First-principles data

Compound, Symmetry, Case, Theory, Electrical resistivity at 300 K [micro-ohm cm]
SrPtAl, #189, fixed CaPtAl cell, PBEsol, 45.9
SrMgPtGe2, #119, -, PBEsol, 18.1
TiWN2, #59, -, PBEsol, 24.1
KSrMg4, #216, -, r2SCAN, 23.7